Simulation summary

formula & symmetry & system & method & result \\
\hline
ZrHf2N4 & Cmcm, no. 63 & - & a calculation of effective masses (r2SCAN on HSE06's structure, without spin-orbit coupling) & absolute CBM offset between spin channels 0.00 eV; CB to CB+1 separation ΔE at the CBM k-point 1.07 eV; minimum VB1–VB2 splitting over states near the VBM 0.25 eV; effective hole mass mh* along the direction of smallest mass 0.38 mₑ; largest principal effective mass of holes 4.09 mₑ; energy separation between the VBM and the opposite-spin valence band edge 0.00 eV \\
Al3ZnLa (110) & I4mm, no. 107 & - & r2SCAN meta-GGA & work function Φ 3.78 eV \\
strontium gallium tantalate (Sr2GaTaO6) & I4/m, no. 87 & - & r2SCAN+U & total magnetic moment per atom 0.00 μB per atom \\
Ruddlesden–Popper Ti2Sr3O7 & I4/mmm, no. 139 & - & r2SCAN meta-GGA & bulk modulus B 154 GPa \\
V3GeC2 (0001) & P63/mmc, no. 194 & - & r2SCAN meta-GGA & surface energy γ 1.89 J m⁻² \\
Cu6Ag & Immm & (107) surface & r2SCAN meta-GGA & surface energy γ 1.51 J m⁻² \\
La4Te7 & P-4b2, no. 117 & - & r2SCAN+rVV10 & average volume per atom 33.7 Å³/atom \\
Bi8Te3 & R-3m & - & r2SCAN+D4 & 4ph scattering rate Γ_4ph normalised by the total rate for heat-carrying modes at 300 K (BTE with r2SCAN force constants) 23.5 %; Λ50 at 300 K (phonon BTE, r2SCAN) 16.2 nm \\
Ta3Te4 & P63/m, no. 176 & - & Eliashberg theory (on r2SCAN's linear response, with PBEsol's spin-orbit correction) & linear specific heat coefficient γel (r2SCAN, incl. any SOC correction) 12.10 mJ/(mol K²); anisotropic Migdal–Eliashberg critical temperature Tc (r²SCAN, SOC-corrected where applicable) 4.6 K; λep 0.79; isotropic Migdal–Eliashberg critical temperature 3.0 K; superconducting gap variation across the Fermi surface (r2SCAN, SOC-corrected where applicable) 155 %; intrinsic London penetration depth from r²SCAN, with any correction for spin-orbit coupling 136 nm \\
GaBe2CuS4 & I-42m, no. 121 & temperature: 300, mass of: S, mass: 79.0 & Boltzmann equation in r2SCAN, with S's mass set to 79 & orientation-averaged phonon thermal conductivity at 300 K from the Boltzmann transport equation using r²SCAN and a modified mass for one element 20.93 W/mK; phonon thermal conductivity κph in the highest-κ direction at 300 K, from the Boltzmann equation with r2SCAN and a modified mass for one element 21.76 W/mK; κ_lat along the lowest-conductivity axis (T = 300 K, BTE, r²SCAN, mass of one atomic species changed) 19.25 W/mK; ratio of maximum to minimum directional lattice thermal conductivity at 300 K from the Boltzmann transport equation with r2SCAN and an altered atomic mass for one element 1.13; mean phonon thermal conductivity of the isotopically pure crystal at 300 K from the Boltzmann transport equation in r2SCAN, with the mass of one element altered 21.35 W/mK; mean relative phonon linewidth at 300 K (BTE, r2SCAN, one element's mass changed) 0.94 % \\
half-Heusler SnPtTh & - & - & Boltzmann equation in r2SCAN & r2SCAN BTE coherent share of κ_lat at 300 K 2.25 %; max-to-min anisotropy ratio of the phonon thermal conductivity at 300 K from r²SCAN BTE calculations 1.00; r2SCAN BTE phonon thermal conductivity κph in the direction of poorest heat conduction at 300 K 4.09 W/mK; average phonon linewidth-to-frequency ratio at 300 K from the Boltzmann transport equation with r2SCAN 1.25 %; orientation-averaged phonon thermal conductivity at 300 K from r²SCAN Boltzmann transport calculations 4.09 W/mK \\
Sc4Sr3O9 & R3, no. 146 & - & r2SCAN meta-GGA & average volume per atom 13.7 Å³/atom \\
Ga2SiO5 & Pnnm & - & Boltzmann equation in r2SCAN & r2SCAN BTE coherent share of κ_lat at 300 K 9.86 %; max-to-min anisotropy ratio of the phonon thermal conductivity at 300 K from r²SCAN BTE calculations 1.72; r2SCAN BTE phonon thermal conductivity κph in the direction of poorest heat conduction at 300 K 3.82 W/mK; r2SCAN average phonon linewidth-to-frequency ratio at 300 K 2.8 %; mean phonon thermal conductivity at 300 K calculated with the r2SCAN functional 5.42 W/mK \\
V2F7 & Imma, no. 74 & start: r²SCAN & spin-polarised G₀W₀@r2SCAN & lowest empty d level relative to the conduction band minimum (G0W0 on top of r²SCAN) 0.00 eV \\
AlGeTe3 & P-31m, no. 162 & temperature: 300, mass of: Al, mass: 115.0 & Boltzmann equation in r2SCAN+rVV10, with Al's mass set to 115 & off-diagonal share of the phonon thermal conductivity at 300 K from r2SCAN Boltzmann transport with one atomic species assigned a different mass 3.41 %; four-phonon contribution to the total scattering rate of heat-carrying phonons at 300 K with one element's mass modified (BTE, r2SCAN) 5.3 %; κ-weighted median phonon MFP at 300 K with mass substitution on one element (Boltzmann transport, r2SCAN meta-GGA) 49.1 nm; κL along a at 300 K (BTE, r2SCAN, one element's mass modified) 3.84 W/mK; phonon thermal conductivity along the b axis at T = 300 K from r²SCAN Boltzmann transport calculations with the mass of one atomic species modified 3.84 W/mK; c-axis lattice thermal conductivity at 300 K from the Boltzmann transport equation in r2SCAN with the atomic mass of one element altered 0.92 W/mK \\
B2 GaCo & Pm-3m, no. 221 & - & OFR2 & total magnetic moment per atom 0.00 μB per atom \\
VLi2OF4 & Cmcm, no. 63 & - & r2SCAN+U & density ρ 2.92 g/cc; energy relative to the most stable decomposition products 27 meV per atom \\
Zn2HgSe3 & Imm2, no. 44 & temperature: 600, bands: hse06, carriers: electrons, doping: 19 & perturbation theory (r2SCAN) & high-frequency dielectric constant used as input to AMSET 7.8 \\
Pb3CaSe4 & Cmmm, no. 65 & - & HSE06 hybrid DFT & calculated energy band gap 0.96 eV \\
Ga2ZnGeN4 & Pmn21, no. 31 & - & r2SCAN+rVV10 & average volume per atom 11.3 Å³/atom \\
Ba2CN2Cl2 (201) & C2/m, no. 12 & - & r2SCAN meta-GGA & surface energy γ 0.32 J m⁻² \\
Ir4Si5 & P21/m, no. 11 & wavelength: 633, thickness: 10 & r2SCAN meta-GGA & minimum plasma energy over polarizations 2.14 eV; second-highest principal plasma energy divided by the highest 0.53; power reflection coefficient at 633 nm 38 %; quasi-static Q_LSPR (−ε1/ε2) at 633 nm 0.00; L* value 70; a* (CIE 1976 L*a*b*) -2 \\
InY3S6 & Pnnm, no. 58 & - & HSE06 hybrid DFT & calculated energy band gap 1.85 eV \\
LuGeO3Cl & C2/m & - & HSE06 hybrid DFT & E_form -2.43 eV per atom \\
Ba3OTe2 & P4/nmm, no. 129 & - & HSE06 hybrid DFT & calculated energy band gap 2.50 eV \\
BiLaBa (001) & I4/mmm, no. 139 & - & r2SCAN+rVV10 & work function Φ 1.97 eV \\
Pt2Ge3 & Pnma, no. 62 & - & r2SCAN meta-GGA & shear modulus G 64 GPa; Young's modulus of elasticity 166 GPa \\
zircon-type CrErO4 & - & - & r2SCAN meta-GGA & density ρ 6.12 g/cc; energy relative to the most stable decomposition products -18 meV per atom \\
ZrHfPb2O6 (01-15) & R3, no. 146 & - & r2SCAN meta-GGA & surface energy γ 1.12 J m⁻² \\
delafossite copper(I) gallium oxide & R-3m, no. 166 & - & r2SCAN+rVV10 & r2SCAN phonon thermal conductivity in the a direction at 300 K from Boltzmann transport theory 25.84 W/mK; component of the lattice thermal conductivity tensor along b at 300 K (DFT-r2SCAN, BTE) 25.84 W/mK; r2SCAN BTE lattice thermal conductivity along c at 300 K 47.10 W/mK; Λ50 at 300 K (phonon BTE, r2SCAN) 130.6 nm; κL (avg., isotopically pure, 300 K, r2SCAN-BTE) 33.58 W/mK; 4ph scattering rate Γ_4ph normalised by the total rate for heat-carrying modes at 300 K (BTE with r2SCAN force constants) 13.3 % \\
Sc3GeSe2 (001) & Immm, no. 71 & - & r2SCAN meta-GGA & work function Φ 2.94 eV \\
Ag2ZnSiS4 & Pc & - & phonons at Γ and the response to a field (r2SCAN) & low-frequency dielectric constant used as input to AMSET 8.5; effective phonon energy for polar optical scattering 33 meV \\